First-principles data

the gas-phase ion-pair formation e⁻ + ZrF(OH)3 → Zr(OH)3⁺ + F⁻ + e⁻ / ωB97M-V//ωB97X-D3(BJ) (remark: not checked against measurements) / thermochemical threshold at 0 K: 9.68 eV
amorphous SiO2 with 4.1 OH per nm², full inhibitor layer of octylphosphonic acid (bound by OctPO3H2 + OH* → PC8H18O3* + H2O), 1.45 nm² cell, 4.1 molecules per nm² / optB88-vdW//r2SCAN+rVV10 (remark: r2SCAN+rVV10 missed its lab check on layers' densities and losses; one patch of a glass that a learned potential made; the slab has a lower form) / reaction energy per molecule, averaged over the layer: -1.10 eV / ΔE for re-adding the most weakly bound molecule to the layer: -1.24 eV
amorphous-phase InGaZnO4, O atom (neighbours Ga at 1.89 Å (which has 4 O), Zn at 1.93 Å (4 O), In at 2.02 Å (4 O); 3.0 Å from the defect) at an O vacancy holding one H (charge 0; as H on metal; the missing O was bonded to 2 In, 1 Ga and 1 Zn; nearest metals In at 1.9 Å, In at 2.1 Å, Zn at 2.2 Å, Ga at 3.3 Å and Ga at 3.4 Å) / HSE06 on r2SCAN geometries (remark: not checked against measurements; a learned potential made the glass; it may ionize in a larger cell; this form is never the stable one in HSE06) / ¹⁷O isotropic hfcc: -37.9 MHz / smallest-magnitude principal value of the ¹⁷O hyperfine tensor: -27.2 MHz / ¹⁷O HFC tensor principal value of intermediate magnitude: -27.6 MHz / ¹⁷O HFC tensor principal value of greatest magnitude: -58.9 MHz
4H-SiC(0001) with a single hydrogen atom chemisorbed on each first-layer Si atom, etch step (*C)3SiH + NF2(g) → (*C)3Si• + NHF2(g) (NF2• taking H), 0.98 nm² supercell / r2SCAN+rVV10 (remark: on the hexagonally stacked one of this polytype's two terraces) / vacuum-aligned HOMO level of the starting slab: -6.13 eV / slab LUMO energy vs. vacuum before the reaction step: -3.29 eV / μ_⊥(TS) − μ_⊥(initial surface) per cell, positive toward the vacuum: -0.22 e Å
loss of neutral CO from Cr(CO)5⁻ to form Cr(CO)4⁻ in the gas phase / ωB97M-V//ωB97X-D3(BJ) (remark: not checked against measurements) / 0 K dissociation energy: 1.92 eV
gas-phase dissociation Hf(OiPr)2 → Hf(OiPr) + OiPr / PBE0-D3(BJ)//ωB97X-D3(BJ) (remark: not checked against measurements) / ΔE_diss(0 K): 5.07 eV
monoclinic HfO2 (P21/c), N on O's site next to interstitial H, on the O site with 4 Hf neighbours at a mean 2.20 Å, net spin 1 μB at charge -1 and 0 μB at charge -2, in a metastable form at charge -1 / HISS (remark: one charge is never the lowest (negative U); the pair isn't bound at some charges) / mass-weighted atomic displacement between the relaxed -1 and -2 charge states: 3.68 amu^½ Å / largest atomic displacement between the -1 and -2 charge states: 0.62 Å
CH3C(CH)CH2 adsorbed on Mo(321) / rev-vdW-DF2 / minimum adsorbate–surface C–Mo distance: 2.11 Å / minimum adsorbate–surface H–Mo distance: 2.07 Å / maximum C–C bond distance in the adsorbate: 1.51 Å / r(C–H) within the adsorbate: 1.15 Å
Ru(0001)-adsorbed Si(CH3)3(OC(CH3)(CHC(CH3)(O))) / r2SCAN+rVV10//rev-vdW-DF2 (remark: the same calculation in rev-vdW-DF2 missed its lab check) / adsorption energy E_ads (negative = bound): -3.04 eV / ΔE_form (ref. CH4(g), H2O(g), SiH4(g), H2(g)): 3.40 eV
clean copper (111) surface, reaction Hf(NEtMe)4 → Hf(NEtMe)3* + NEtMe* (Hf(NEtMe)4 = tetrakis(ethylmethylamido)hafnium) at a full inhibitor layer of acetylacetone (enol) (bound by Hacac → C5H7O2* + ½ H2; 2.7 per nm²), less one molecule per cell,, 1.48 nm² surface unit cell / r2SCAN+rVV10 (remark: an unconfirmed saddle; the inhibitors move aside, over an unknown barrier) / transition-state Hf–N distance (reacting atoms): 3.14 Å / transition-state N–Cu distance (reacting atoms): 1.96 Å
amorphous In-Ga-Zn oxide (In:Ga:Zn = 1:2:1), O atom (bonded to 1 In and 2 Ga; to 1 In, 2 Ga and 1 Zn without the defect; 3.79 Å from the defect) at an O vacancy (charge 0; the missing O was bonded to 1 In and 2 Ga; nearest metals In at 1.6 Å, Ga at 1.7 Å, Ga at 2.9 Å, In at 3.1 Å and Zn at 3.4 Å) / DFT-r2SCAN (remark: such values missed their lab check; a learned potential made the glass; includes a lasting rearrangement of the glass) / C_Q (e²qQ/h) of ¹⁷O: 4.88 MHz / asymmetry η_Q of the quadrupole coupling tensor: 0.51
Si(100)-(2×1), with one OH and one H on each dimer, and every OH on the same side of the row, band of the antisymmetric C-H stretch of CH3 bonded to N (the lower in wavenumber of 2 such; 4 modes per cell) at the reacting site after the step O-H* + Hf(NEtMe)4 → O-Hf(NEtMe)3* + HNEtMe, 1.2 nm² cell / DFT-PBEsol (remark: not checked against measurements; the product may have lower forms; rough, from few k-points) / absolute IR intensity A per cell (E ∥ surface, both directions summed): 150 km/mol
Br⁺ fragment ion production via e⁻ + SiHFClBr → SiHFCl + Br⁺ + 2e⁻ in the gas phase / CCSD(T)//ωB97X-D3(BJ) (remark: not checked against measurements) / thermochemical threshold at 0 K: 15.77 eV
hydroxylated α-Al2O3(0001), with 15.3 bridging OH per nm², reaction O-MoF5* + H2O → O-MoF4(OH)* + HF (co-reactant's ligand exchange; following O-H* + MoF6 → O-MoF5* + HF; the grafted Mo is bonded to one O of the surface), 1.37 nm² cell / transition-state theory on rev-vdW-DF2//r2SCAN+rVV10 (remark: r2SCAN+rVV10 missed its lab check on barriers; the saddle may be that of another motion) / log10(k/s⁻¹) from the adsorbed state at 300 °C: 3.3 / log10(k/s⁻¹) from the adsorbed state at 400 °C: 4.3
gaseous SeMe(iPr), name: isopropyl(methyl)selenium / PBE0-D3(BJ)//ωB97X-D3(BJ) / IP_vert: 8.00 eV
dissociation of adsorbed Ta(NH)Cl5 to adsorbed TaCl5 and NH on N-terminated ε-TaN(10-11) / harmonic transition-state theory on rev-vdW-DF2 (remark: this method missed its lab check on barriers; further bonds break past the saddle) / log₁₀ of the forward rate constant k_f (s⁻¹) at 200 °C: -3.8 / log₁₀ of the forward rate constant k_f (s⁻¹) at 300 °C: -0.7 / log₁₀ of the forward rate constant k_f (s⁻¹) at 400 °C: 1.4 / log10 of the reverse reaction rate per site in s⁻¹ at unit coverages and 300 °C: -12.7
gas-phase ion-pair dissociation e⁻ + RuHCl2 → RuCl2⁺ + H⁻ + e⁻ / PBE0-D3(BJ)//ωB97X-D3(BJ) (remark: not checked against measurements) / thermochemical threshold at 0 K: 11.31 eV
Me-amd adsorbed on Al/Ni-terminated NiAl(110) precovered with 4.9 CN per nm², 1.64 nm² cell, Me-amd: N,N'-dimethylacetamidinate / rev-vdW-DF2 / minimum adsorbate–surface N–Al distance: 1.94 Å / r_max(C–N), adsorbate-internal bonds: 1.47 Å / C–C bond distance in the adsorbate: 1.51 Å
CH3CHC adsorbed on the Si-terminated HfSi(210) surface (b < c < a) / RPBE//rev-vdW-DF2 (remark: the same calculation in rev-vdW-DF2 missed its lab check) / formation energy with CH4(g) and H2(g) as reference states: 3.48 eV
H2O* decomposition to OH* + H* on the Si termination of C49-TiSi2(021) in the a < c < b cell setting / harmonic transition-state theory on optB88-vdW//rev-vdW-DF2 (remark: the same calculation in rev-vdW-DF2 missed its lab check on barriers; the surface itself rearranges) / log₁₀ of the forward rate constant k_f (s⁻¹) at 200 °C: 11.8 / log₁₀ of the forward rate constant k_f (s⁻¹) at 300 °C: 11.8 / log₁₀ of the forward rate constant k_f (s⁻¹) at 400 °C: 11.8 / log10 of the reverse reaction rate per site in s⁻¹ at unit coverages and 300 °C: 0.1 / base-10 logarithm of the reactive sticking coefficient at 300 °C: -0.5
amorphous In-Ga-Zn oxide (In:Ga:Zn = 2:1:1), In atom (bonded to 6 O at 2.07 to 2.51 Å), defect-free, quenched sample 1 / r2SCAN with semicore states (remark: such values missed their lab check, which had only other elements; a learned potential made the glass; the sign means little, as η is near 1) / indium-115 quadrupolar coupling C_Q: 239 MHz
MnP-type ruthenium monophosphide / optB88-vdW//rev-vdW-DF2 (remark: not checked against measurements; has imaginary modes) / formation energy from the elements (from solid Ru and black phosphorus): -0.5 eV per atom
a-InGaZnO (In:Ga:Zn = 3:1:1), O atom (bonded to 2 In, 1 Ga and 1 Zn; 3.31 Å from the defect) at interstitial H (charge -1; as a hydroxyl; nearest metals Zn at 2.3 Å, Zn at 2.5 Å, In at 2.5 Å, In at 2.8 Å and Ga at 3.0 Å) / HSE06 on r2SCAN geometries (remark: such values missed their lab check; a learned potential made the glass; metals trap two of the electrons, and in HSE06 such forms are almost never as stable as charge +1; includes a lasting rearrangement of the glass) / C_Q (e²qQ/h) of ¹⁷O: 2.72 MHz
monoclinic gallium oxide, diffusion of interstitial H, path: the lowest for long-range travel along one line, charge +1 / DFT-r2SCAN (remark: not checked against measurements) / migration barrier at a hydrostatic volumetric strain of -1.5%: 0.300 eV / migration barrier at a hydrostatic volumetric strain of +1.5%: 0.388 eV / E_m at -2% biaxial (001) in-plane strain: 0.336 eV / E_m at +2% biaxial (001) in-plane strain: 0.400 eV / activation energy for migration with uniaxial stress along [100] giving -1% strain: 0.338 eV / activation energy for migration with uniaxial stress along [100] giving +1% strain: 0.353 eV
perovskite SrTiO3 with 1 Ti replaced by Zr in a supercell of 4 formula units, (111) film at 0% biaxial strain, space group P1, pseudocubic axes a ≤ b ≤ c, single domain at 0 K and fixed strain / DFT (LDA) (remark: the same calculation in r2SCAN+rVV10 missed its lab check; for one orientation of the dopants; seems to include a switch that may be irreversible; the cell is polar, so this may be a frozen ferroelectric's response; r2SCAN+rVV10 missed a lab check of how strain shifts anatase's soft mode; omits the quantum motion that keeps real SrTiO3 non-polar) / polarisation response to a 1 MV/cm field normal to the film, in the more polarisable sense: 18.06 μC/cm² / stored energy density at an out-of-plane field of 1 MV/cm in the softer direction: 5.92 J/cm³
hydroxylated monoclinic ZrO2(-111), with 4.5 bridging OH per nm², reaction C6H11O* + H2O → C6H12O + OH* at a full inhibitor layer of 3-hexyne (bound by hexyne + H* → C6H11*; 3.0 per nm²), 1.33 nm² cell / r2SCAN+rVV10 / newly formed O-Zr bond length in the product: 2.01 Å
W_6 adsorbed on pristine β-Mo2N(001), lowest-energy structure found, unreacted with the surface / RPBE (remark: the same calculation in r2SCAN+rVV10 missed its lab check; rests on an intact structure that is metastable against reacting with the surface) / island binding energy per atom with respect to well-separated adatoms (> 0 if bound): 1.13 eV / binding energy of one atom to the rest of the adsorbed cluster, relative to an isolated adatom (positive if bound): 1.39 eV / excess energy per atom relative to the bulk metal: 1.82 eV / binding energy per atom relative to free atoms (positive = bound): 5.84 eV / energy cost of dividing into two surface-bound clusters with 4 and 2 atoms: 2.23 eV / energy cost of dividing into two surface-bound clusters with 3 and 3 atoms: 2.94 eV
amorphous Si3N4 with NH2 and NH surface densities of 4.3 and 4.3 nm⁻², respectively, Cl atom (bonded to Si) of intact adsorbed SiH2Cl2, surface concentration Γ = 0.86 nm⁻² / PBEsol ΔSCF on r2SCAN+rVV10 geometries (remark: its lab check passed, but had no case like this; one small patch, and a learned potential made the glass; the surface is metastable, as it has a lower form) / binding energy E_b of the chlorine 2p3/2 level with respect to the vacuum level of the surface without adsorbates (calibrated to one measured line): 203.73 eV
Al,Ta-codoped polar orthorhombic ZrO2 (Pca2₁) with 6.25% Al and 6.25% Ta on the cation sites, coherently strained (001) film, -2% biaxial, disorder represented by one Zr28Al2Ta2O64 quasirandom cell, single ferroelectric domain, 1-axis long, 3-axis parallel to the fluorite-referenced polarization / DFT-r2SCAN (remark: not checked against measurements; functionals disagree widely) / piezoelectric tensor element e33: -0.56 C/m²
wurtzite gallium nitride (P6_3mc), Ag at the Ga position (AgGa), total magnetization (μB): 2 for q = 0, 1 for q = -1 / HISS (remark: this method missed its lab check) / ε(0/-) − E_v: 1.47 eV / E_c − ε(0/-): 2.58 eV